Calculated properties

- m-zirconia, Nb–F complex (Nb_Zr–F_i), charge -1, spin 1/2, about C1 symmetry, nucleus: Zr with 7 O at 2.05 to 2.30 Å, 3.38 Å from the atom with the most spin: HSE (remark: not checked against measurements) C_Q(⁹¹Zr) -34.2 MHz, η_Q 0.79